DFT results

Calculations on the reaction Si3H8 → SiH2(SiH3)* + SiH3* on a-HfO₂ with a surface OH coverage of 6.7 per nm² (supercell area 1.19 nm², p_gas = 10 Pa) with transition-state theory on HSE06-D3(BJ)//r²SCAN+rVV10 (remark: r2SCAN+rVV10 missed its lab check on sticking probabilities; a higher saddle may lie on the way; a lower path may exist; one patch of a glass that a learned potential made; other bonds change too; the product can fall back, so it assumes a further step that takes 1 s; with estimated vibrations) yield a log10 of the site-normalized net reaction rate in s⁻¹ at 150 °C, with competing channels neglected of -5.5, a log10 of the site-normalized net reaction rate in s⁻¹ at 250 °C, with competing channels neglected of -7.3, a log10 of the site-normalized net reaction rate in s⁻¹ at 350 °C, with competing channels neglected of -8.6 and a log10 of the site-normalized net reaction rate in s⁻¹ at 450 °C, with competing channels neglected of -9.4.
Calculations on the reaction O-H* + Ir(acac)3 → O-Ir(acac)2* + Hacac (Ir(acac)3 = tris(acetylacetonato)iridium) at a full inhibitor layer of (dimethylamino)trimethylsilane (bound by SiMe3(NMe2) + H* → SiC3H9* + C2H7N; 2.8 per nm²), less one molecule per cell, on a-SiO₂ with a surface OH coverage of 4.1 per nm² (supercell area 1.45 nm², p_gas = 10 Pa) with transition-state theory on optB88-vdW//r²SCAN+rVV10 (remark: not checked against measurements; from a constrained structure, not a true saddle; one patch of a glass that a learned potential made; the slab has a lower form; the top may be a constrained point on the way into the layer; with estimated vibrations) yield a log10 of the site-normalized net reaction rate in s⁻¹ at 150 °C, with competing channels neglected of -10.8, a log10 of the site-normalized net reaction rate in s⁻¹ at 250 °C, with competing channels neglected of -8.6 and a log10 of the site-normalized net reaction rate in s⁻¹ at 350 °C, with competing channels neglected of -7.7.
With transition-state theory on rev-vdW-DF2//r²SCAN+rVV10, we obtain for the reaction Mo(NtBu)2(NMe2)2 → Mo(NtBu)2(NMe2)* + NMe2* (Mo(NtBu)2(NMe2)2 = bis(tert-butylimido)bis(dimethylamido)molybdenum) at a full inhibitor layer of aniline (bound by aniline → C6H6N* + ½ H2; 2.7 per nm²) on clean W(110) surface (supercell area 1.48 nm², p_gas = 10 Pa) (remark: not checked against measurements; with estimated vibrations) a log10 of the site-normalized net reaction rate in s⁻¹ at 150 °C, with competing channels neglected of -25.6, a log10 of the site-normalized net reaction rate in s⁻¹ at 250 °C, with competing channels neglected of -22.0 and a log10 of the site-normalized net reaction rate in s⁻¹ at 350 °C, with competing channels neglected of -19.6.
With transition-state theory on rev-vdW-DF2//r²SCAN+rVV10, we obtain for the reaction Mo(CO)6 → Mo(CO)5* + CO* at a full inhibitor layer of hexafluoroacetylacetone (enol) (bound by Hhfac → C5HO2F6* + ½ H2; 2.8 per nm²), less one molecule per cell, on bare TiN(100) (1.78 nm² cell, gas at 10 Pa) (remark: not checked against measurements; its electronic state is in doubt; the product can fall back, so it assumes a further step that takes 1 s; with estimated vibrations) a log10 of the site-normalized net reaction rate in s⁻¹ at 150 °C, with competing channels neglected of -23.1, a log10 of the site-normalized net reaction rate in s⁻¹ at 250 °C, with competing channels neglected of -21.7 and a log10 of the site-normalized net reaction rate in s⁻¹ at 350 °C, with competing channels neglected of -20.7.